Relaxed structures from a DFT study of an As vacancy near the interface of pseudomorphic In0.5Ga0.5P on GaAs(001)

They can include metastable forms and reference structures, such as a clean host or a free molecule. Learned potentials proposed many of the starting structures, and made any amorphous part.

A periodic cell (As95Ga152In40P96, charge -2, net moment 1 μB), relaxed in HSE06:
383
Lattice="11.3359 11.3359 0 -11.3359 11.3359 0 0 0 33.8213" pbc="T T T"
Ga -2.837 2.843 0.625
Ga 2.828 2.842 0.625
Ga -8.507 8.515 0.627
Ga -2.842 8.512 0.624
Ga 2.827 8.508 0.625
Ga 8.498 8.508 0.622
Ga -2.845 14.178 0.627
Ga 2.825 14.183 0.617
Ga -0.003 0.01 0.656
Ga -5.673 5.679 0.655
Ga -0.006 5.676 0.657
Ga 5.661 5.674 0.656
Ga -5.677 11.347 0.659
Ga -0.009 11.343 0.655
Ga 5.664 11.343 0.654
Ga -0.009 17.016 0.659
As 1.395 12.79 2.048
As 1.398 1.45 2.059
As -1.412 4.24 2.059
As -4.269 7.118 2.058
As 1.398 7.115 2.058
As 7.068 7.114 2.054
As -7.086 9.916 2.064
As -1.416 9.908 2.058
As 4.257 9.906 2.054
As -4.278 12.788 2.064
As 7.069 12.782 2.055
As -7.084 15.576 2.059
As -1.419 15.577 2.059
As 4.252 15.578 2.051
As 1.398 18.457 2.059
As -1.411 21.243 2.054
Ga 2.825 11.353 3.446
Ga -0.005 2.848 3.507
Ga -2.838 5.683 3.464
Ga 2.824 5.677 3.466
Ga -5.677 8.516 3.5
Ga -0.012 8.51 3.504
Ga 5.662 8.508 3.499
Ga -2.846 11.348 3.459
Ga 8.5 11.346 3.459
Ga -8.511 11.358 3.475
Ga -5.687 14.182 3.515
Ga -0.011 14.18 3.499
Ga 5.659 14.182 3.491
Ga -2.851 17.011 3.465
Ga 2.827 17.017 3.458
Ga -0.003 19.858 3.507
As -4.261 4.271 4.885
As 1.411 4.274 4.904
As -1.427 7.085 4.906
As 4.238 7.091 4.894
As -4.26 9.943 4.896
As 7.085 9.936 4.89
As -9.928 9.956 4.913
As 1.412 9.952 4.878
As -7.119 12.777 4.925
As -1.436 12.759 4.895
As 4.24 12.755 4.884
As 9.907 12.757 4.897
As -4.272 15.612 4.911
As 1.418 15.601 4.892
As -1.425 18.42 4.889
As 4.236 18.427 4.896
Ga -2.845 2.851 6.311
Ga -5.671 5.682 6.321
Ga -8.509 8.522 6.32
Ga -2.847 8.517 6.321
Ga 2.822 8.528 6.301
Ga 8.501 8.508 6.309
Ga -0.014 11.344 6.319
Ga 5.662 11.349 6.315
Ga -5.685 11.354 6.323
Ga -2.855 14.179 6.32
Ga 2.832 14.174 6.317
Ga -0.004 17.01 6.317
Ga -0.002 0.045 6.356
Ga 2.804 2.871 6.372
Ga -0.001 5.678 6.352
Ga 5.627 5.675 6.352
As -1.451 4.26 7.733
As -4.258 7.095 7.732
As 1.41 7.144 7.718
As 7.082 7.098 7.728
As -7.102 9.943 7.744
As -1.426 9.93 7.731
As 4.251 9.93 7.723
As 9.913 9.925 7.73
As -4.28 12.776 7.745
As 1.417 12.753 7.73
As 7.079 12.761 7.725
As -1.421 15.59 7.73
As 4.255 15.586 7.73
As 1.413 18.428 7.73
As 1.358 1.497 7.809
As 4.177 4.319 7.806
Ga -5.668 8.518 9.147
Ga 5.684 8.531 9.149
Ga -2.852 11.338 9.147
Ga -0.004 14.166 9.149
Ga 2.838 17.007 9.149
Ga -2.79 5.737 9.186
Ga -0.07 8.462 9.181
Ga 2.821 11.321 9.166
Ga 8.483 11.329 9.153
Ga -8.53 11.374 9.156
Ga -5.711 14.204 9.155
Ga 5.684 14.185 9.167
Ga -2.842 17.01 9.15
Ga -0.004 19.846 9.152
Ga -0.107 2.892 9.303
Ga 2.772 5.799 9.284
As -4.215 4.245 10.564
As -1.208 6.881 10.635
As -7.076 7.083 10.563
As 4.296 7.172 10.588
As -9.924 9.922 10.569
As -4.218 9.884 10.573
As 1.421 9.881 10.561
As 7.083 9.926 10.572
As -1.413 12.745 10.563
As 9.842 12.718 10.6
As -7.124 12.793 10.588
As 4.254 12.753 10.559
As -4.256 15.59 10.567
As 1.419 15.582 10.563
As -1.419 18.426 10.567
Ga 1.218 4.487 10.672
Ga -2.713 8.379 11.898
Ga -5.636 5.657 11.967
Ga 5.658 5.681 11.973
Ga -8.498 8.499 11.975
Ga 8.497 8.505 11.992
Ga -5.661 11.327 11.964
Ga 0.011 11.302 11.966
Ga 5.664 11.339 11.994
Ga 11.322 11.341 11.98
Ga -2.832 14.165 11.973
Ga 2.84 14.163 11.987
Ga 0.001 17.002 11.978
Ga -2.792 2.878 12.076
Ga 2.785 2.861 12.062
Ga 2.794 8.456 12.067
As -1.22 4.357 13.191
As 1.334 6.86 13.18
As 1.389 1.395 13.437
As 4.253 4.283 13.424
As -4.19 7.047 13.373
As -7.076 9.913 13.393
As -1.392 9.866 13.371
As 4.244 9.929 13.404
As 9.912 9.923 13.41
As -4.233 12.728 13.39
As 1.425 12.73 13.392
As 7.085 12.744 13.406
As -1.42 15.589 13.397
As 4.259 15.59 13.393
As -4.247 18.412 13.407
As 1.426 18.409 13.398
Ga -0.084 2.885 14.744
Ga -2.717 5.568 14.717
Ga 0.091 8.37 14.668
Ga 2.783 5.743 14.781
Ga -5.624 8.47 14.756
Ga 5.66 8.505 14.801
Ga -8.495 11.32 14.829
Ga -2.803 11.288 14.796
Ga 2.837 11.322 14.843
Ga 8.496 11.342 14.845
Ga -5.658 14.158 14.782
Ga 0.008 14.156 14.784
Ga 5.675 14.162 14.803
Ga -2.833 17.001 14.834
Ga 2.846 16.994 14.827
Ga 0 19.832 14.794
As -1.399 1.435 16.233
As -4.221 4.229 16.195
As 1.41 4.222 16.193
As -7.052 7.098 16.214
As -1.38 7.075 16.172
As 4.263 7.096 16.23
As 1.4 9.845 16.185
As -4.246 9.879 16.212
As 7.077 9.891 16.239
As -1.4 12.749 16.212
As -7.069 12.766 16.223
As 4.261 12.769 16.238
As -4.254 15.555 16.231
As 1.412 15.557 16.227
As -1.401 18.434 16.237
As 1.413 21.22 16.236
Ga 2.823 2.841 17.635
Ga -5.636 5.651 17.6
Ga 0.011 5.653 17.595
Ga -2.8 8.466 17.614
Ga 2.838 8.497 17.649
Ga -11.334 11.334 17.625
Ga -5.655 11.32 17.61
Ga 0.013 11.296 17.596
Ga 5.669 11.33 17.635
Ga -2.822 14.15 17.649
Ga -5.669 16.999 17.623
Ga 0.008 16.992 17.628
Ga -8.485 8.487 17.652
Ga 2.839 14.161 17.664
Ga 8.502 14.161 17.652
Ga -2.832 19.832 17.666
P -1.466 4.328 18.95
P -4.176 6.991 18.942
P 1.478 6.989 18.95
P -1.467 9.982 18.941
P 1.473 12.647 18.946
P 4.209 15.668 18.949
P 4.197 4.325 18.954
P -7.13 9.994 18.953
P 4.195 9.995 18.962
P 9.869 9.995 18.964
P -9.853 12.663 18.954
P -4.187 12.655 18.952
P 7.144 12.663 18.965
P -1.467 15.656 18.957
P -4.189 18.325 18.962
P 1.485 18.327 18.958
In 0.004 2.829 20.35
In -5.651 8.488 20.345
In 0.008 8.489 20.349
In -5.664 14.161 20.349
Ga -2.823 5.658 20.383
Ga 2.836 5.663 20.384
In 5.67 8.494 20.358
Ga -8.494 11.33 20.385
Ga -2.824 11.318 20.379
Ga 2.836 11.328 20.392
Ga 8.506 11.33 20.395
In 0.008 14.151 20.352
In 5.671 14.165 20.36
Ga -2.828 16.992 20.392
Ga 2.848 16.995 20.388
In 0.009 19.829 20.358
P -4.121 4.228 21.795
P 1.546 4.225 21.793
P -1.538 7.099 21.793
P 4.128 7.097 21.796
P -9.786 9.894 21.794
P -4.119 9.89 21.791
P 1.542 9.891 21.795
P 7.213 9.892 21.797
P -7.204 12.766 21.794
P -1.54 12.76 21.791
P 4.126 12.768 21.797
P 9.799 12.769 21.796
P -4.123 15.557 21.794
P 1.548 15.557 21.789
P -1.536 18.432 21.796
P 4.136 18.437 21.792
Ga -2.83 2.831 23.225
In -5.662 5.663 23.189
In 0.004 5.663 23.187
Ga -8.494 8.497 23.223
Ga -2.829 8.495 23.224
Ga 2.836 8.497 23.225
In -11.331 11.331 23.187
In -5.662 11.329 23.185
In 0.003 11.329 23.189
In 5.67 11.331 23.189
Ga -8.499 14.166 23.222
Ga -2.83 14.161 23.222
Ga 2.837 14.165 23.227
In -5.665 16.997 23.187
In 0.007 16.994 23.186
Ga -2.83 19.832 23.225
P -1.528 4.255 24.631
P 4.14 4.254 24.63
P -4.136 7.077 24.631
P 1.53 7.076 24.631
P -7.193 9.922 24.63
P -1.528 9.921 24.632
P 4.139 9.923 24.631
P 9.809 9.922 24.63
P -9.804 12.744 24.629
P -4.137 12.742 24.63
P 1.529 12.744 24.631
P 7.198 12.745 24.63
P -1.527 15.588 24.628
P 4.141 15.591 24.631
P -4.137 18.41 24.63
P 1.533 18.411 24.627
In 0.002 2.832 26.045
Ga -2.832 5.667 26.048
Ga 2.835 5.666 26.046
In -5.666 8.5 26.047
In 0.001 8.499 26.047
In 5.669 8.499 26.045
Ga -8.5 11.335 26.045
Ga -2.833 11.333 26.047
Ga 2.835 11.335 26.048
Ga 8.503 11.334 26.046
In -5.666 14.167 26.044
In 0.001 14.167 26.047
In 5.669 14.168 26.047
Ga -2.832 17.001 26.045
Ga 2.836 17.002 26.047
In 0.003 19.834 26.044
P -4.14 4.257 27.468
P 1.528 4.257 27.467
P -1.53 7.08 27.469
P 4.138 7.08 27.467
P -9.807 9.925 27.465
P -4.139 9.925 27.468
P 1.528 9.925 27.469
P 7.196 9.925 27.466
P -7.198 12.748 27.466
P -1.531 12.748 27.468
P 4.137 12.749 27.469
P 9.806 12.748 27.466
P -4.139 15.592 27.465
P 1.528 15.593 27.467
P -1.529 18.415 27.465
P 4.138 18.416 27.467
In 0 0.001 28.902
Ga -2.835 2.836 28.869
Ga 2.833 2.836 28.868
In -5.669 5.67 28.905
In -0.001 5.669 28.904
In 5.667 5.669 28.902
Ga -8.503 8.505 28.868
Ga -2.835 8.504 28.871
Ga 2.833 8.504 28.87
Ga 8.501 8.503 28.867
In -5.669 11.338 28.903
In -0.002 11.337 28.906
In 5.667 11.337 28.904
Ga -2.836 14.171 28.868
Ga 2.832 14.173 28.871
In -0.001 17.005 28.904
P -1.545 4.236 30.304
P 4.122 4.236 30.302
P -4.13 7.109 30.304
P 1.539 7.108 30.303
P -7.214 9.904 30.303
P -1.546 9.904 30.305
P 4.123 9.904 30.304
P 9.791 9.904 30.302
P -9.797 12.776 30.302
P -4.13 12.777 30.303
P 1.538 12.777 30.305
P 7.207 12.776 30.303
P -1.546 15.572 30.302
P 4.122 15.573 30.305
P -4.129 18.444 30.302
P 1.539 18.446 30.301
In -0.003 2.839 31.738
Ga -2.837 5.674 31.706
Ga 2.83 5.672 31.705
In -5.672 8.509 31.739
In -0.004 8.506 31.739
In 5.665 8.506 31.738
Ga -8.505 11.342 31.705
Ga -2.84 11.342 31.706
Ga 2.83 11.341 31.706
Ga 8.5 11.341 31.705
In -5.672 14.175 31.738
In -0.006 14.176 31.74
In 5.665 14.175 31.739
Ga -2.838 17.008 31.704
Ga 2.83 17.013 31.706
In -0.002 19.844 31.738
P -4.199 4.343 33.144
P 1.468 4.342 33.143
P -1.48 7.009 33.144
P 4.189 7.007 33.143
P -9.867 10.011 33.142
P -4.203 10.012 33.145
P 1.468 10.01 33.144
P 7.138 10.009 33.142
P -7.148 12.677 33.143
P -1.483 12.677 33.145
P 4.189 12.677 33.143
P 9.858 12.676 33.143
P -4.201 15.678 33.142
P 1.464 15.683 33.142
P -1.479 18.344 33.141
P 4.188 18.348 33.145

A periodic cell (As95Ga152In40P96, charge -3), relaxed in HSE06:
383
Lattice="11.3359 11.3359 0 -11.3359 11.3359 0 0 0 33.8213" pbc="T T T"
Ga -2.84 2.843 0.627
Ga 2.826 2.842 0.628
Ga -8.51 8.513 0.625
Ga -2.844 8.513 0.623
Ga 2.825 8.509 0.627
Ga 8.496 8.509 0.622
Ga -2.845 14.178 0.625
Ga 2.82 14.184 0.612
Ga -0.006 0.009 0.658
Ga -5.676 5.679 0.653
Ga -0.008 5.676 0.66
Ga 5.659 5.674 0.658
Ga -5.678 11.346 0.657
Ga -0.011 11.345 0.653
Ga 5.662 11.343 0.653
Ga -0.009 17.014 0.652
As 1.393 12.793 2.043
As 4.243 15.579 2.044
As 1.395 1.451 2.059
As -1.416 4.241 2.058
As -4.275 7.12 2.052
As 1.395 7.117 2.058
As 7.066 7.116 2.053
As -7.088 9.914 2.058
As -1.419 9.91 2.053
As 4.255 9.908 2.053
As -4.278 12.788 2.058
As 7.064 12.782 2.053
As -7.086 15.577 2.059
As -1.417 15.578 2.052
As 1.394 18.453 2.052
As -1.415 21.242 2.053
Ga 2.821 11.357 3.444
Ga -0.009 2.849 3.511
Ga -2.844 5.686 3.462
Ga 2.82 5.677 3.47
Ga -5.681 8.517 3.5
Ga -0.017 8.513 3.503
Ga 5.658 8.508 3.503
Ga -2.849 11.349 3.459
Ga 8.496 11.346 3.462
Ga -8.512 11.355 3.471
Ga -5.686 14.181 3.511
Ga -0.014 14.182 3.499
Ga 5.647 14.183 3.486
Ga -2.847 17.012 3.461
Ga 2.822 17.018 3.458
Ga -0.007 19.851 3.502
As 1.407 4.274 4.905
As -1.434 7.09 4.897
As 4.235 7.091 4.895
As -9.93 9.945 4.899
As -4.264 9.945 4.892
As 7.082 9.935 4.892
As 1.408 9.958 4.87
As -7.117 12.773 4.914
As -1.438 12.762 4.893
As 4.237 12.754 4.885
As 9.9 12.757 4.895
As -4.264 15.611 4.898
As 1.415 15.602 4.893
As 7.058 15.609 4.87
As -1.429 18.421 4.89
As 4.23 18.429 4.893
Ga 0.001 0.034 6.342
Ga -2.862 2.86 6.3
Ga -5.676 5.687 6.32
Ga 5.636 5.668 6.341
Ga -8.511 8.526 6.322
Ga -2.851 8.52 6.321
Ga 2.808 8.531 6.3
Ga 8.496 8.509 6.319
Ga -0.018 11.344 6.32
Ga 5.658 11.347 6.325
Ga -5.687 11.355 6.324
Ga -2.858 14.18 6.322
Ga 2.829 14.175 6.321
Ga -0.008 17.012 6.322
Ga 2.807 2.862 6.365
Ga -0.013 5.682 6.35
As -1.486 4.271 7.706
As -4.267 7.1 7.729
As 7.074 7.096 7.73
As 1.394 7.157 7.706
As -1.43 9.933 7.729
As 4.245 9.924 7.725
As 9.91 9.929 7.731
As -7.11 9.951 7.745
As -4.285 12.781 7.745
As 1.414 12.753 7.731
As 7.078 12.762 7.725
As -1.425 15.592 7.733
As 4.253 15.589 7.731
As 1.41 18.432 7.733
As 1.354 1.479 7.78
As 4.193 4.312 7.779
Ga -5.672 8.526 9.144
Ga -2.858 11.339 9.144
Ga -0.102 2.933 9.234
Ga -2.787 5.761 9.193
Ga 2.739 5.772 9.232
Ga -0.094 8.455 9.193
Ga 5.666 8.516 9.167
Ga 2.816 11.316 9.171
Ga 8.489 11.341 9.168
Ga -8.525 11.395 9.167
Ga -5.726 14.193 9.166
Ga -0.008 14.166 9.153
Ga 5.687 14.188 9.17
Ga -2.85 17.009 9.157
Ga 2.838 17.012 9.153
Ga -0.005 19.855 9.157
Ga 1.442 4.229 10.55
As -4.212 4.251 10.562
As -7.075 7.089 10.566
As 4.264 7.141 10.577
As -9.923 9.932 10.571
As -4.228 9.894 10.575
As 1.415 9.876 10.563
As 7.08 9.922 10.57
As -1.418 12.745 10.566
As 9.866 12.745 10.577
As -7.124 12.795 10.622
As 4.254 12.752 10.559
As -4.265 15.589 10.57
As 1.418 15.584 10.565
As -1.422 18.428 10.568
As -1.222 6.891 10.665
Ga -2.725 8.391 11.876
Ga 0 0.036 11.984
Ga -5.63 5.662 11.969
Ga 5.634 5.668 11.984
Ga -8.496 8.51 11.977
Ga 8.496 8.509 11.997
Ga -5.666 11.333 11.957
Ga 0.006 11.297 11.97
Ga 5.666 11.337 11.996
Ga -2.841 14.163 11.977
Ga 2.841 14.162 11.988
Ga -0.001 17.005 11.98
Ga -2.773 2.887 12.069
Ga 2.76 2.91 12.082
Ga 2.782 8.439 12.069
As -1.213 4.368 13.199
As 1.319 6.86 13.198
As -4.185 7.052 13.376
As -7.072 9.915 13.401
As -1.395 9.861 13.376
As 4.241 9.923 13.399
As 9.919 9.934 13.403
As -4.233 12.725 13.4
As 1.424 12.729 13.393
As 7.094 12.748 13.399
As -1.422 15.589 13.399
As 4.261 15.592 13.393
As -4.252 18.409 13.403
As 1.427 18.413 13.399
As -9.915 12.718 13.463
As -7.058 15.595 13.464
Ga -0.072 2.877 14.735
Ga -2.714 5.562 14.716
Ga 0.104 8.376 14.675
Ga 2.795 5.742 14.776
Ga -5.622 8.469 14.755
Ga 5.66 8.504 14.8
Ga -8.5 11.309 14.847
Ga -2.799 11.288 14.795
Ga 2.84 11.319 14.84
Ga 8.501 11.345 14.842
Ga -5.639 14.165 14.805
Ga 0.007 14.155 14.785
Ga 5.682 14.162 14.799
Ga -2.836 17.002 14.835
Ga 2.848 16.996 14.826
Ga 0.002 19.839 14.794
As -1.395 1.436 16.235
As -4.221 4.23 16.199
As 1.415 4.221 16.193
As -7.05 7.097 16.22
As -1.379 7.078 16.175
As 4.267 7.097 16.237
As -4.243 9.878 16.217
As 1.403 9.853 16.196
As 7.08 9.892 16.237
As -1.397 12.749 16.22
As -7.06 12.76 16.234
As 4.264 12.77 16.235
As 1.413 15.558 16.228
As -1.4 18.436 16.236
As -4.236 15.554 16.253
As 1.416 21.207 16.253
Ga 2.827 2.84 17.631
Ga -5.636 5.648 17.602
Ga 0.015 5.652 17.59
Ga -2.797 8.465 17.614
Ga 2.844 8.499 17.649
Ga -11.333 11.332 17.625
Ga -5.651 11.319 17.614
Ga 0.018 11.301 17.601
Ga 5.672 11.331 17.631
Ga -5.662 17.001 17.625
Ga 0.01 16.994 17.629
Ga -2.809 14.152 17.662
Ga 2.842 14.161 17.662
Ga 8.504 14.159 17.65
Ga -2.83 19.834 17.665
Ga 2.852 19.814 17.661
P -4.175 6.99 18.946
P -1.464 9.983 18.945
P -1.464 4.329 18.95
P 4.2 4.325 18.956
P 1.481 6.989 18.95
P -7.127 9.99 18.96
P 4.199 9.999 18.966
P 9.87 9.995 18.969
P -9.851 12.661 18.956
P -4.18 12.653 18.959
P 1.478 12.651 18.953
P 7.146 12.662 18.967
P -1.456 15.659 18.97
P 4.209 15.667 18.954
P -4.183 18.327 18.969
P 1.486 18.32 18.968
In 0.006 2.828 20.346
In -5.649 8.486 20.347
In 0.011 8.488 20.346
In -5.661 14.16 20.347
Ga -2.821 5.657 20.381
Ga 2.839 5.663 20.382
In 5.674 8.495 20.358
Ga -8.493 11.329 20.384
Ga -2.819 11.317 20.383
Ga 2.84 11.33 20.394
Ga 8.507 11.33 20.395
In 0.015 14.152 20.36
In 5.673 14.164 20.359
Ga -2.824 16.995 20.396
Ga 2.849 16.99 20.395
In 0.01 19.828 20.358
P -4.119 4.227 21.797
P 1.547 4.225 21.793
P -1.536 7.099 21.794
P 4.13 7.098 21.798
P -9.785 9.893 21.797
P -4.117 9.889 21.795
P 1.545 9.891 21.797
P 7.214 9.893 21.802
P -7.202 12.766 21.795
P -1.536 12.761 21.797
P 4.129 12.769 21.802
P 9.801 12.77 21.797
P -4.121 15.557 21.797
P 1.552 15.556 21.801
P -1.533 18.434 21.803
P 4.137 18.435 21.797
Ga -2.829 2.83 23.224
In -5.66 5.662 23.19
In 0.006 5.662 23.184
Ga -8.494 8.497 23.224
Ga -2.826 8.494 23.224
Ga 2.838 8.497 23.224
In -11.33 11.331 23.186
In -5.661 11.328 23.183
In 0.006 11.328 23.19
In 5.672 11.331 23.191
Ga -8.497 14.166 23.22
Ga -2.828 14.161 23.224
Ga 2.841 14.164 23.233
In -5.663 16.998 23.186
In 0.009 16.995 23.19
Ga -2.829 19.833 23.228
P -1.526 4.256 24.631
P 4.141 4.254 24.63
P -4.134 7.076 24.633
P 1.531 7.075 24.631
P -7.192 9.923 24.631
P -1.527 9.921 24.634
P 4.14 9.922 24.634
P 9.811 9.924 24.633
P -9.803 12.745 24.63
P -4.136 12.741 24.631
P 1.531 12.742 24.636
P 7.2 12.745 24.633
P -1.526 15.588 24.632
P 4.143 15.591 24.636
P -4.137 18.41 24.632
P 1.535 18.411 24.632
In 0.003 2.832 26.044
Ga -2.831 5.666 26.048
Ga 2.836 5.666 26.046
In -5.665 8.5 26.046
In 0.003 8.498 26.047
In 5.67 8.499 26.046
Ga -8.499 11.335 26.044
Ga -2.832 11.333 26.047
Ga 2.836 11.333 26.05
Ga 8.504 11.335 26.047
In -5.667 14.167 26.043
In 0.002 14.167 26.048
In 5.672 14.167 26.049
Ga -2.832 17.001 26.046
Ga 2.837 17.003 26.049
In 0.003 19.835 26.045
P -4.138 4.257 27.469
P 1.529 4.257 27.467
P -1.529 7.08 27.47
P 4.137 7.08 27.467
P -9.807 9.926 27.465
P -4.139 9.925 27.469
P 1.528 9.924 27.469
P 7.197 9.925 27.467
P -7.198 12.749 27.467
P -1.531 12.747 27.469
P 4.138 12.748 27.47
P 9.807 12.749 27.467
P -4.141 15.592 27.465
P 1.529 15.593 27.468
P -1.53 18.416 27.466
P 4.139 18.417 27.469
In 0 0.002 28.903
Ga -2.834 2.836 28.87
Ga 2.833 2.836 28.869
In -5.668 5.67 28.905
In -0.001 5.668 28.905
In 5.666 5.668 28.903
Ga -8.503 8.506 28.867
Ga -2.835 8.504 28.87
Ga 2.833 8.503 28.871
Ga 8.501 8.504 28.868
In -5.67 11.338 28.903
In -0.002 11.336 28.905
In 5.667 11.336 28.905
Ga -2.837 14.171 28.867
Ga 2.833 14.172 28.87
In -0.002 17.006 28.903
P -1.545 4.236 30.305
P 4.121 4.236 30.303
P -4.13 7.109 30.304
P 1.538 7.108 30.304
P -7.215 9.905 30.302
P -1.547 9.904 30.304
P 4.122 9.903 30.303
P 9.79 9.904 30.301
P -9.798 12.777 30.302
P -4.132 12.777 30.301
P 1.537 12.776 30.303
P 7.207 12.777 30.303
P -1.548 15.572 30.3
P 4.122 15.573 30.303
P -4.131 18.444 30.3
P 1.537 18.447 30.299
In -0.004 2.839 31.741
Ga -2.838 5.674 31.708
Ga 2.829 5.672 31.707
In -5.673 8.509 31.738
In -0.005 8.506 31.741
In 5.663 8.505 31.739
Ga -8.507 11.342 31.706
Ga -2.841 11.342 31.705
Ga 2.829 11.341 31.706
Ga 8.499 11.341 31.706
In -5.674 14.175 31.739
In -0.008 14.175 31.736
In 5.664 14.175 31.739
Ga -2.84 17.009 31.704
Ga 2.829 17.013 31.702
In -0.004 19.844 31.738
P -4.201 4.343 33.142
P 1.467 4.342 33.144
P -1.481 7.009 33.144
P 4.187 7.008 33.143
P -9.87 10.012 33.141
P -4.204 10.013 33.141
P 1.466 10.01 33.142
P 7.136 10.009 33.139
P -7.15 12.677 33.142
P -1.484 12.678 33.14
P 4.187 12.677 33.14
P 9.856 12.676 33.143
P -4.202 15.679 33.141
P 1.462 15.683 33.132
P -1.481 18.345 33.137
P 4.186 18.347 33.14
